Formula	Case	Functional	Work function [eV]
F₆PdRb	(11-20)-oriented slab, around 8 Å in thickness, indices relative to the ordered structure's axes, outermost F exchanged for Cl	HSE06	7.6